Mg6Bi2N in Fm-3m
functional: PET-MAD-S 1.6 (machine-learned potential)
enthalpy of formation: -0.39 eV/atom

scheelite-type BaMoO4 in I41/a, (001) surface, 9.5 Å film
functional: v2-sregTM
theoretical E_g: 4.25 eV
experiment: bulk BaMoO4 (scheelite, I41/a): optical gap = 4.5 eV (powder, ball-milled 5 h at 500 rpm, crystallite size 24 nm, UV-Vis absorption)

Ga3Cd2ZnV in C2/m
functional: r2SCAN+SOC
DOS within ~0.4 eV of E_F: 0.346 states/eV per atom

Pd5Ag, (010) film, about 12 Å thick, with Pt for the outermost Pd
functional: PBEsol
work function φ: 5.87 eV